Computed values

According to PBEsol, N substituting for O in CuInO2 (P63/mmc) (25% N) has a largest spin moment on one atom of 0.408 μB. At the vdW-DF level, a neutral Ti vacancy in ε-Ti2N (P42/mnm) (24-atom cell) shows a density of states within about 0.4 eV of the Fermi level of 0.619 states/eV per atom. At the PBE level, the point defect Mo_W in W-Al compound WAl12 (Im-3) (site fraction 1/4) shows a density of states within about 0.4 eV of the Fermi level of 0.334 states/eV per atom. At the HSE06 level, a sheet of CdCl2-type CoCl2 (R-3m) (2 layers) shows an electron affinity of 4.1 eV.